Ni4YAs2 (P42/mnm, no. 136) by r2SCAN → plasma frequency ω_p 2.8 eV, rms Fermi velocity √⟨v_F²⟩ 0.25 ×10⁶ m/s, electronic density of states N(E_F) for both spin directions 0.65 per eV per atom, EPC constant λ 0.26, λ_tr 0.29, energy below which phonons contribute 50% of the transport coupling constant λ_tr 18 meV
Al7Cu2Y2La (R-3m, no. 166) by r2SCAN → plasma frequency ω_p 3.8 eV, rms Fermi velocity √⟨v_F²⟩ 0.48 ×10⁶ m/s, electronic density of states N(E_F) for both spin directions 0.45 per eV per atom, EPC constant λ 0.29, λ_tr 0.30, energy below which phonons contribute 50% of the transport coupling constant λ_tr 19 meV
Hf2Ga (I4/mcm) by r2SCAN → a-axis plasma energy 3.5 eV, plasma energy along the c axis 5.4 eV
AlHf2 (I4/mcm, no. 140) by PBEsol + spin-orbit coupling → a-axis plasma energy 3.0 eV, plasma energy along the c axis 4.4 eV
MoB-type WB by r2SCAN → plasma frequency ω_p 5.9 eV, rms Fermi velocity √⟨v_F²⟩ 0.70 ×10⁶ m/s, ω_log 25 meV, Allen–Dynes root-mean-square phonon frequency ω_2 37 meV, λ⟨ω²⟩ 630 meV², phonon energy ħω where cumulative λ(ω) reaches λ/2 20 meV
Sc4As3Se (Cmmm, no. 65) by r2SCAN → a-axis plasma energy 3.8 eV, ω_p (E ∥ b) 3.8 eV, plasma energy along the c axis 3.9 eV
PdNdAs (P63/mmc, no. 194) by r2SCAN → plasma frequency ω_p 2.0 eV, rms Fermi velocity √⟨v_F²⟩ 0.33 ×10⁶ m/s, electronic density of states N(E_F) for both spin directions 0.30 per eV per atom, EPC constant λ 0.30, λ_tr 0.34, energy below which phonons contribute 50% of the transport coupling constant λ_tr 11 meV
antiperovskite SnSc3C by r2SCAN → plasma frequency ω_p 3.0 eV, rms Fermi velocity √⟨v_F²⟩ 0.35 ×10⁶ m/s, ω_log 28 meV, Allen–Dynes root-mean-square phonon frequency ω_2 34 meV, λ⟨ω²⟩ 220 meV², phonon energy ħω where cumulative λ(ω) reaches λ/2 27 meV
Ga7Ni2Y3 (Cmmm, no. 65) by r2SCAN → a-axis plasma energy 4.9 eV, ω_p (E ∥ b) 2.6 eV, plasma energy along the c axis 4.9 eV
LaPd2Si2 (I4/mmm) by r2SCAN → plasma frequency ω_p 5.2 eV, rms Fermi velocity √⟨v_F²⟩ 0.66 ×10⁶ m/s, electronic density of states N(E_F) for both spin directions 0.44 per eV per atom, EPC constant λ 0.41, λ_tr 0.43, energy below which phonons contribute 50% of the transport coupling constant λ_tr 12 meV
Fe5B2P (I4/mcm) by PBEsol → spin-resolved plasma frequency (majority channel) 2.0 eV, Fermi-level DOS of majority-spin electrons 0.25 per eV per atom, electron-phonon coupling strength in the majority-spin channel 0.33, majority-spin transport electron-phonon coupling constant 0.34, Drude plasma energy ħω_p in the minority-spin channel 2.4 eV, Fermi-level DOS of minority-spin electrons 0.60 per eV per atom
In3CuPd2La3 (P-62m, no. 189) by r2SCAN → a-axis plasma energy 2.4 eV, plasma energy along the c axis 4.6 eV
Rh2CaB2 (Fddd, no. 70) by r2SCAN → a-axis plasma energy 2.6 eV, ω_p (E ∥ b) 2.6 eV, plasma energy along the c axis 1.9 eV
Mg2RhAu (P4/mmm) by PBEsol + spin-orbit coupling → plasma frequency ω_p 5.0 eV, rms Fermi velocity √⟨v_F²⟩ 0.72 ×10⁶ m/s, ω_log 12 meV, Allen–Dynes root-mean-square phonon frequency ω_2 18 meV, λ⟨ω²⟩ 52 meV², phonon energy ħω where cumulative λ(ω) reaches λ/2 9.4 meV
Zn2Au2Pd (R-3m, no. 166) by PBEsol + spin-orbit coupling → plasma frequency ω_p 6.6 eV, rms Fermi velocity √⟨v_F²⟩ 1.10 ×10⁶ m/s, ω_log 7.1 meV, Allen–Dynes root-mean-square phonon frequency ω_2 11 meV, λ⟨ω²⟩ 35 meV², phonon energy ħω where cumulative λ(ω) reaches λ/2 7.0 meV
RhMoTa2 (Fm-3m, no. 225) by r2SCAN → plasma frequency ω_p 5.3 eV, rms Fermi velocity √⟨v_F²⟩ 0.46 ×10⁶ m/s, electronic density of states N(E_F) for both spin directions 0.82 per eV per atom, EPC constant λ 0.76, λ_tr 0.78, energy below which phonons contribute 50% of the transport coupling constant λ_tr 14 meV
AlCu2S3 (Imm2, no. 44) by r2SCAN → plasma frequency ω_p 2.5 eV, rms Fermi velocity √⟨v_F²⟩ 0.28 ×10⁶ m/s, electronic density of states N(E_F) for both spin directions 0.58 per eV per atom, EPC constant λ 0.25, λ_tr 0.24, energy below which phonons contribute 50% of the transport coupling constant λ_tr 14 meV
CaZn5 (P6/mmm) by r2SCAN → plasma frequency ω_p 6.3 eV, rms Fermi velocity √⟨v_F²⟩ 0.92 ×10⁶ m/s, electronic density of states N(E_F) for both spin directions 0.31 per eV per atom, EPC constant λ 0.44, λ_tr 0.42, energy below which phonons contribute 50% of the transport coupling constant λ_tr 12 meV
Ir3Cu (R-3m) by PBEsol + spin-orbit coupling → plasma frequency ω_p 6.8 eV, rms Fermi velocity √⟨v_F²⟩ 0.56 ×10⁶ m/s, ω_log 18 meV, Allen–Dynes root-mean-square phonon frequency ω_2 19 meV, λ⟨ω²⟩ 110 meV², phonon energy ħω where cumulative λ(ω) reaches λ/2 18 meV
SnPd2SrSi (P4/nmm, no. 129) by r2SCAN → plasma frequency ω_p 4.8 eV, rms Fermi velocity √⟨v_F²⟩ 0.63 ×10⁶ m/s, electronic density of states N(E_F) for both spin directions 0.45 per eV per atom, EPC constant λ 0.67, λ_tr 0.76, energy below which phonons contribute 50% of the transport coupling constant λ_tr 8.0 meV
Sn2AgLi2 (I41/amd, no. 141) by r2SCAN → a-axis plasma energy 4.7 eV, plasma energy along the c axis 3.9 eV
NiYP (P63/mmc, no. 194) by r2SCAN → plasma frequency ω_p 3.7 eV, rms Fermi velocity √⟨v_F²⟩ 0.42 ×10⁶ m/s, electronic density of states N(E_F) for both spin directions 0.49 per eV per atom, EPC constant λ 0.32, λ_tr 0.34, energy below which phonons contribute 50% of the transport coupling constant λ_tr 19 meV
AlCuDy (P-62m, no. 189) by r2SCAN → a-axis plasma energy 3.5 eV, plasma energy along the c axis 4.3 eV
BaZnIn2Sn (I4mm) by PBEsol + spin-orbit coupling → a-axis plasma energy 3.7 eV, plasma energy along the c axis 2.4 eV
Ga3Zn3Zr2 (Pmmm, no. 47) by r2SCAN → a-axis plasma energy 5.5 eV, ω_p (E ∥ b) 5.4 eV, plasma energy along the c axis 5.2 eV
Rh4Zr3 (R-3, no. 148) by r2SCAN → a-axis plasma energy 2.5 eV, plasma energy along the c axis 2.6 eV
cubic BiAuCa by r2SCAN → plasma frequency ω_p 1.7 eV, rms Fermi velocity √⟨v_F²⟩ 0.56 ×10⁶ m/s, ω_log 9.5 meV, Allen–Dynes root-mean-square phonon frequency ω_2 12 meV, λ⟨ω²⟩ 14 meV², phonon energy ħω where cumulative λ(ω) reaches λ/2 11 meV
D019 Ir3Mo by PBEsol + spin-orbit coupling → plasma frequency ω_p 5.1 eV, rms Fermi velocity √⟨v_F²⟩ 0.49 ×10⁶ m/s, electronic density of states N(E_F) for both spin directions 0.58 per eV per atom, EPC constant λ 0.37, λ_tr 0.38, energy below which phonons contribute 50% of the transport coupling constant λ_tr 19 meV
Al5W (P6322, no. 182) by r2SCAN → plasma frequency ω_p 4.0 eV, rms Fermi velocity √⟨v_F²⟩ 0.78 ×10⁶ m/s, electronic density of states N(E_F) for both spin directions 0.15 per eV per atom, EPC constant λ 0.16, λ_tr 0.17, energy below which phonons contribute 50% of the transport coupling constant λ_tr 27 meV
antiperovskite InLu3N (Pm-3m, no. 221) by r2SCAN → plasma frequency ω_p 3.4 eV, rms Fermi velocity √⟨v_F²⟩ 0.49 ×10⁶ m/s, electronic density of states N(E_F) for both spin directions 0.37 per eV per atom, EPC constant λ 0.22, λ_tr 0.24, energy below which phonons contribute 50% of the transport coupling constant λ_tr 15 meV
Sc3Se4 (Cmmm) by r2SCAN → plasma frequency ω_p 3.4 eV, rms Fermi velocity √⟨v_F²⟩ 0.59 ×10⁶ m/s, ω_log 21 meV, Allen–Dynes root-mean-square phonon frequency ω_2 22 meV, λ⟨ω²⟩ 120 meV², phonon energy ħω where cumulative λ(ω) reaches λ/2 21 meV
NiPrGe3 (Cmmm, no. 65) by r2SCAN → a-axis plasma energy 4.6 eV, ω_p (E ∥ b) 2.4 eV, plasma energy along the c axis 4.3 eV